DFT results

formula; symmetry; experimental value; method; remark; magnetic moment per atom [μB/atom]
GdN; Fm-3m; saturation moment per atom 3.3 μB (0 K); LAK; -; 3.50
cubic MnPd; Pm-3m, cubic; -; r2SCAN0; in its own antiferromagnetic order; 0.00
monoclinic F5Mo; C2/m, monoclinic; -; B3LYP; it relaxed far from the starting structure; 0.00
orthorhombic Co2O4Si; Pnma, orthorhombic; -; r2SCAN+rVV10; in its own antiferromagnetic order; 0.00
braunite Mn7O12Si; -; -; DFT-PBEsol; in its own antiferromagnetic order; 0.00
tetragonal Ag2Gd; I4/mmm, tetragonal; -; optB86b-vdW; in its own antiferromagnetic order; 0.00
B20 CrSi; -; -; HSEsol; -; 0.26
monoclinic Bi3FeMo2O12; C2/c, monoclinic; -; B3LYP; in its own antiferromagnetic order; 0.00